Computed values

Experiment gives Co2O3 (hexagonal) a density of 5.18 g/cm³. HSE predicts that Co2O3 in R-3c has a calculated Eg (direct) of 3.79 eV, a crystallographic density Dx of 6.58 g/cm³ and a decomposition energy ΔEd (compound minus competing phases) of 87 meV/atom.
HSE predicts that ordered CdTe₀.₅Se₀.₅ in R3m has a calculated Eg (direct) of 1.06 eV and a calculated band gap with SOC of 0.77 eV.
HSE gives B₂LaO₆Y in Pmc2₁ a calculated Eg (direct) of 6.15 eV.
HSE gives the calcium tin oxide Ca₃SnO in P6₃/mmc a calculated Eg (direct) of 0.88 eV, a calculated band gap with SOC of 0.81 eV, a crystallographic density Dx of 3.63 g/cm³ and a decomposition energy ΔEd (compound minus competing phases) of 29 meV/atom.
HSE predicts that O₄SZn₅ in I4̄ has a calculated Eg (direct) of 2.50 eV.
When TiO2 (anatase, I41/amd) is measured, the smallest direct gap is 3.5 eV. HSE predicts that TiO2-II in Pbcn has a calculated Eg (direct) of 4.25 eV.
HSE predicts that Ag₂GeMgSe₄ in P4̄2m has a calculated Eg (direct) of 0.93 eV.
HSE predicts that the yttrium aluminum nitride YAl₄N₅ in R3m has a calculated Eg (direct) of 3.94 eV and a calculated band gap with SOC of 3.48 eV.
HSE gives B₆Ba₂O₁₂Pb in R3̄ a calculated Eg (direct) of 5.55 eV and a calculated band gap with SOC of 4.96 eV.
HSE gives the gadolinium nickel hafnium oxide Gd₄NiHf₂O₁₂ in P1 a calculated Eg (direct) of 1.55 eV.
HSE gives the hafnium tin oxide Hf₁₀SnO₂₁ in P1̄ a calculated Eg (direct) of 3.39 eV.
HSE predicts that CuAu-ordered Ga₀.₅Al₀.₅As in P4̄m2 has a calculated Eg (direct) of 1.97 eV.
HSE gives GdSiBO5 in P21/c a calculated Eg (direct) of 7.23 eV.
HSE gives KTl3Zn2B4O10 in P-1 a calculated Eg (direct) of 4.01 eV.
HSE predicts that the lead zirconium oxide PbZr₂O₆ in Pc has a calculated Eg (direct) of 2.22 eV.
Experiment gives Sr2Bi2O5 (phase not stated) a density of 6.628 g/cm³ (from XRD lattice parameters). HSE gives Sr2Bi2O5 in P21/m a calculated Eg (direct) of 3.34 eV, a calculated band gap with SOC of 3.23 eV, a crystallographic density Dx of 6.47 g/cm³ and a decomposition energy ΔEd (compound minus competing phases) of -29 meV/atom.